First-principles data

* Al<sub>3</sub>Co (110) (P4/mmm), 7.8 Å film: DFT-LDA work function φ 4.7 eV
* nickel (Ni), (111)-oriented film, about 14 Å thick, with Pd for the outermost Ni: DFT-LDA work function φ 5.6 eV